First-principles data

We ran r2SCAN meta-GGA on an In atom (bonded to 6 O at 2.03 to 2.42 Å) in underdense amorphous InGaZnO4 of density 5.53 g/cm³ (undefected host, quenched structure no. 4) (remark: such values missed their lab check, which had only other elements; a learned potential made the glass) and found that its ¹¹⁵In NMR quadrupolar coupling parameter C_Q is -193 MHz and its electric-field-gradient (EFG) asymmetry η is 0.74. We ran r2SCAN meta-GGA on an In atom (bonded to 4 O and 1 H; to 5 O without the defect; 1.87 Å from the defect) at an O vacancy holding two H (charge +2; as one H on metal and a hydroxyl; the missing O was bonded to 2 In and 2 Zn; nearest metals Zn at 2.0 Å, In at 2.1 Å, In at 2.6 Å, Zn at 3.0 Å and Zn at 3.0 Å) in amorphous In-Zn oxide (In:Zn = 1:2) (remark: such values missed their lab check, which had only other elements; a learned potential made the glass) and found that its ¹¹⁵In NMR quadrupolar coupling parameter C_Q is -179 MHz and its electric-field-gradient (EFG) asymmetry η is 0.43. When an In atom (bonded to 5 O; 3.69 Å from the defect) at interstitial H (charge -1; as H on metal; nearest metals Zn at 1.7 Å, In at 1.8 Å, Zn at 2.7 Å, Zn at 2.8 Å and Zn at 2.8 Å) in amorphous In-Zn oxide (In:Zn = 1:1) is calculated with HSE06 on r2SCAN geometries (remark: such values missed their lab check, which had only other elements; a learned potential made the glass; usually not the lowest form at this charge; the sign means little, as η is near 1), the ¹¹⁵In NMR quadrupolar coupling parameter C_Q is 268 MHz. We ran LAK on r2SCAN geometries on an In atom (bonded to 7 O; to 6 O without the defect; 3.31 Å from the defect) at interstitial H (charge -1; as a hydroxyl; nearest metals Ga at 2.4 Å, Zn at 2.5 Å, Ga at 2.8 Å, Ga at 2.9 Å and In at 3.0 Å) in amorphous indium gallium zinc oxide with an atomic ratio of In:Ga:Zn = 4:2:3 (remark: such values missed their lab check, which had only other elements; a learned potential made the glass; it may ionize in a larger cell; metals trap two of the electrons, and in HSE06 such forms are almost never as stable as charge +1; includes a lasting rearrangement of the glass) and found that its ¹¹⁵In NMR quadrupolar coupling parameter C_Q is -223 MHz. We ran r2SCAN meta-GGA on an In atom (bonded to 5 O; 3.93 Å from the defect) at an O vacancy (charge +2; the missing O was bonded to 2 In and 2 Ga; nearest metals Ga at 2.2 Å, In at 2.3 Å, In at 2.5 Å, Ga at 2.8 Å and Zn at 3.3 Å) in amorphous indium gallium zinc oxide with an atomic ratio of In:Ga:Zn = 4:1:1 (remark: such values missed their lab check, which had only other elements; a learned potential made the glass; includes a lasting rearrangement of the glass) and found that its ¹¹⁵In NMR quadrupolar coupling parameter C_Q is 203 MHz and its electric-field-gradient (EFG) asymmetry η is 0.12. We ran r2SCAN meta-GGA on an In atom (bonded to 5 O; 3.11 Å from the defect) at interstitial H (charge -1; as H on metal; nearest metals In at 1.9 Å, In at 2.0 Å, Ga at 2.8 Å, Ga at 3.0 Å and In at 3.1 Å) in amorphous indium gallium zinc oxide with an atomic ratio of In:Ga:Zn = 10:1:1 (remark: such values missed their lab check, which had only other elements; a learned potential made the glass; usually not the lowest form at this charge) and found that its ¹¹⁵In NMR quadrupolar coupling parameter C_Q is 143 MHz and its electric-field-gradient (EFG) asymmetry η is 0.62. We ran r2SCAN meta-GGA on an In atom (bonded to 6 O at 2.09 to 2.27 Å) in amorphous indium gallium zinc oxide with an atomic ratio of In:Ga:Zn = 2:1:1 (undefected host, quenched structure no. 7) (remark: such values missed their lab check, which had only other elements; a learned potential made the glass) and found that its ¹¹⁵In NMR quadrupolar coupling parameter C_Q is -112 MHz and its electric-field-gradient (EFG) asymmetry η is 0.52. When an In atom (bonded to 5 O; 3.88 Å from the defect) at an O vacancy (charge +2; the missing O was bonded to 2 In and 1 Ga; nearest metals Ga at 1.9 Å, In at 2.2 Å, In at 2.2 Å, In at 3.4 Å and In at 3.8 Å) in amorphous indium gallium zinc oxide with an atomic ratio of In:Ga:Zn = 3:1:1 is calculated with HSE06 on r2SCAN geometries (remark: such values missed their lab check, which had only other elements; a learned potential made the glass; includes a lasting rearrangement of the glass), the ¹¹⁵In NMR quadrupolar coupling parameter C_Q is 240 MHz. When an In atom (bonded to 6 O; 3.13 Å from the defect) at interstitial H (charge -1; as H on metal; nearest metals In at 1.9 Å, In at 2.0 Å, Ga at 3.0 Å, In at 3.1 Å and In at 3.4 Å) in amorphous ternary oxide containing indium and gallium in a mole ratio of 3 to 1 is calculated with r2SCAN meta-GGA (remark: such values missed their lab check, which had only other elements; a learned potential made the glass; usually not the lowest form at this charge; includes a lasting rearrangement of the glass), the ¹¹⁵In NMR quadrupolar coupling parameter C_Q is -123 MHz and the electric-field-gradient (EFG) asymmetry η is 0.44. We ran r2SCAN with semicore states on an In atom (bonded to 6 O at 2.06 to 2.31 Å) in amorphous In2O3 (defect-free, quenched sample 3) (remark: such values missed their lab check, which had only other elements; a learned potential made the glass) and found that its ¹¹⁵In NMR quadrupolar coupling parameter C_Q is 305 MHz.